First-principles data

HSE06 predicts that CeAgSi2(001) surface (Cmcm) (4.1 Å thick) has an electronic DOS in a window of about ±0.2 eV centered on the Fermi energy of 0.354 states/eV per atom, a spin polarization near the Fermi level of 1.75 % and a largest on-site spin moment of 0.973 μB.
r²SCAN gives HfAg3S4 (P-43m) a lattice constant a of 6.109 angstrom.
r²SCAN predicts that Sr3Ca3SnSi2 (P-62c) has an average volume per atom of 32 Å³ per atom.
LDA predicts that a (001)-oriented slab of SrGe (approximately 10 Å thick) has a vacuum work function of 3.2 eV.
r²SCAN+D3(BJ)-ATM gives orthorhombic SrCuO2 an electronic DOS in a window of about ±0.2 eV centered on the Fermi energy of 0.167 states/eV per atom.
PET-OMAD-S (machine-learned potential) gives CaYAuGe (F-43m) a longitudinal wave velocity of the polycrystalline aggregate of 3.949 km/s, a shear sound speed (polycrystalline) of 2.187 km/s and a Debye temperature (elastic) of 257.3 K.
r²SCAN+D3(BJ) predicts that Ge_Se (site 1 of 4) in 6R-TaSe2 (site fraction 1/16) (remark: doubtful: the cells may differ in a second way, such as a distortion that only some of them made, so their differences needn't come from the stated change) has an electronic DOS in a window of about ±0.4 eV centered on the Fermi energy of 0.474 states/eV per atom.
r²SCAN predicts that Mo4GaSe8 (I-4m2) (remark: doubtful: the cell's symmetry or starting geometry may have kept it from a lower structure) has an electronic DOS in a window of about ±0.4 eV centered on the Fermi energy of 0.461 states/eV per atom and a spin polarization near the Fermi level of -30.09 %.
SCAN+rVV10 gives Cl_Br (4-fold site) in Na2FeBr4 (Cmmm) (site fraction 1/16) a calculated energy separation between the highest filled and lowest empty states of 0.713 eV.
r²SCAN gives Re_Zr (3-fold site) in hexagonal ZrO (site fraction 1/18) (remark: doubtful) a mean distance between the dopant and its 3 nearest neighbours of 2.246 angstrom.
r²SCAN gives V_Ru (q = 0) in Sr3Ru4Sn4 (I-42m) (supercell size: 33 atoms) an electronic DOS in a window of about ±0.4 eV centered on the Fermi energy of 0.622 states/eV per atom.
r²SCAN predicts that IrO2(101) surface (P42/mnm) (7.7 Å thick) has a ⟨dNN⟩ of 1.929 angstrom, a film thickness t from the outermost nuclear positions of 6.634 angstrom and a smallest interatomic separation of 1.877 angstrom.